First-principles data

With r2SCAN, we obtain for calcium palladium arsenide (Ca₂Pd₆As₃) [P6̄2m] an ε′(633 nm) of 1.2 and an optical dielectric constant (imaginary part, 633 nm) of 17.
With r2SCAN, we obtain for ZrMn₄Al intermetallic [F4̄3m] an ε′(633 nm) of -6.8 and an optical dielectric constant (imaginary part, 633 nm) of 29.
With r2SCAN, we obtain for barium platinum gold germanide (Ba₂Pt₄AuGe₃) [P4̄m2] an ε′(633 nm) of -0.81 and an optical dielectric constant (imaginary part, 633 nm) of 12.
With r2SCAN, we obtain for V₃Cr₂Al intermetallic [P4/mmm] an ε′(633 nm) of 13 and an optical dielectric constant (imaginary part, 633 nm) of 25.
With r2SCAN+rVV10, we obtain for cesium mercury tin chloride (Cs₂Hg₂SnCl₄) [I4/mmm] an ε′(633 nm) of 2.4 and an optical dielectric constant (imaginary part, 633 nm) of 0.06.
With r2SCAN, we obtain for Y3Zn4Ga4 [Immm] an ε′(633 nm) of -1.5 and an optical dielectric constant (imaginary part, 633 nm) of 12.
With r2SCAN, we obtain for Hf4Ru5In [P4/mmm] an ε′(633 nm) of 8.7 and an optical dielectric constant (imaginary part, 633 nm) of 21.
Calculations on TaVNiPt intermetallic [Pmmm] with r2SCAN yield an ε′(633 nm) of -8.4 and an optical dielectric constant (imaginary part, 633 nm) of 29.
Calculations on LiPt intermetallic [P6̄m2] with r2SCAN yield an ε′(633 nm) of -8.1 and an optical dielectric constant (imaginary part, 633 nm) of 7.2.
Calculations on lutetium titanium germanide (LuTiGe) [P4/nmm] with r2SCAN yield an ε′(633 nm) of 11 and an optical dielectric constant (imaginary part, 633 nm) of 15.
With r2SCAN, we obtain for La₂PdAu₃ intermetallic [Pmm2] an ε′(633 nm) of -2.9 and an optical dielectric constant (imaginary part, 633 nm) of 8.1.
With r2SCAN, we obtain for Ag₃In intermetallic [I4/mmm] an ε′(633 nm) of -14 and an optical dielectric constant (imaginary part, 633 nm) of 9.3.
With r2SCAN, we obtain for yttrium cobalt carbide (Y₃CoC₄) [P1̄] an ε′(633 nm) of -2.3 and an optical dielectric constant (imaginary part, 633 nm) of 13.
With r2SCAN, we obtain for ThPtIn intermetallic [P6̄2m] an ε′(633 nm) of 4.4 and an optical dielectric constant (imaginary part, 633 nm) of 26.
Calculations on Mg₂RuAl intermetallic [P4mm] with r2SCAN yield an ε′(633 nm) of -0.93 and an optical dielectric constant (imaginary part, 633 nm) of 23.
With r2SCAN, we obtain for Ni₂Sn₅ intermetallic [C2/c] an ε′(633 nm) of -14 and an optical dielectric constant (imaginary part, 633 nm) of 35.
With r2SCAN, we obtain for Pd6Sb2As [P-62m] an ε′(633 nm) of -5.6 and an optical dielectric constant (imaginary part, 633 nm) of 20.
With r2SCAN, we obtain for VFe₅Al₂ intermetallic [I4/mmm] an ε′(633 nm) of 6.7 and an optical dielectric constant (imaginary part, 633 nm) of 23.
With r2SCAN, we obtain for YAuZn intermetallic [P6₃/mmc] an ε′(633 nm) of -7.3 and an optical dielectric constant (imaginary part, 633 nm) of 12.
Calculations on TiNiCuGa intermetallic [F4̄3m] with r2SCAN yield an ε′(633 nm) of 6.5 and an optical dielectric constant (imaginary part, 633 nm) of 13.
Calculations on ScTiCo4 [F-43m] with r2SCAN yield an ε′(633 nm) of -5.5 and an optical dielectric constant (imaginary part, 633 nm) of 26.
Calculations on Hf₂Zn₃Al intermetallic [Fmmm] with r2SCAN yield an ε′(633 nm) of 3.0 and an optical dielectric constant (imaginary part, 633 nm) of 17.
With r2SCAN, we obtain for CoSn2 [Fm-3m] an ε′(633 nm) of 14 and an optical dielectric constant (imaginary part, 633 nm) of 24.
With r2SCAN, we obtain for Ta₆ReTc intermetallic [I4/mmm] an ε′(633 nm) of -2.1 and an optical dielectric constant (imaginary part, 633 nm) of 22.